DFT results

Crystal & Space group & Case & Method & Remark & Result \\
\hline
amorphous Ga-Zn oxide (Ga:Zn = 1:2) & - & Zn atom (bonded to 4 O at 1.87 to 2.20 Å), defect-free, quenched sample 6 & r2SCAN with semicore states & such values missed their lab check; a learned potential made the glass; the sign means little, as η is near 1 & quadrupole coupling C_Q of ⁶⁷Zn -41.8 MHz \\
Fe & Im-3m & Ta solute substituting for Fe at the edge dislocation with Burgers vector 1/2⟨111⟩, Burgers vector 1/2⟨111⟩, line along ⟨112⟩, glide plane (110), one defect per 7.0 Å of line & RPBE & functionals differ widely in iron & Hirshfeld moment of Ta (at the core) 0.69 μB \\